DFT results

| crystal | space group | functional | result |
|---|---|---|---|
| Fr4K2ICl5 | P-3m1 | DFT (PBEsol) | Voigt–Reuss–Hill shear modulus 6.45 GPa; Young's modulus (Voigt–Reuss–Hill average) 16.84 GPa; elastic stiffness c11 21.86 GPa; elastic stiffness c12 8.50 GPa; elastic stiffness c13 12.03 GPa; elastic stiffness c33 20.23 GPa |
| B2Al3N5 | Imm2 | DFT (PBEsol) | Voigt–Reuss–Hill shear modulus 160.9 GPa; Young's modulus (Voigt–Reuss–Hill average) 397.8 GPa; Hill-averaged Poisson ratio 0.236; Vickers hardness (empirical model) 24.30 GPa; v<sub>L</sub> (polycrystal) 11.76 km/s; transverse elastic wave velocity in the polycrystal 6.911 km/s |
| Si8Se3S | Cm | r2SCAN+rVV10 | Voigt–Reuss–Hill shear modulus 27.84 GPa; Young's modulus (Voigt–Reuss–Hill average) 67.77 GPa; formation energy referenced to the Cmcm phases of Si<sub>2</sub>Se and Si<sub>2</sub>S 0.150 meV per atom; Hill-averaged Poisson ratio 0.217 |
| Zr4Ag3 | I4/mmm | PET-MAD-S 1.6 (machine-learned potential) | Voigt–Reuss–Hill shear modulus 39.56 GPa; Young's modulus (Voigt–Reuss–Hill average) 104.4 GPa; elastic stiffness c11 129.3 GPa; elastic stiffness c12 85.06 GPa; elastic stiffness c13 82.45 GPa; elastic stiffness c33 113.1 GPa |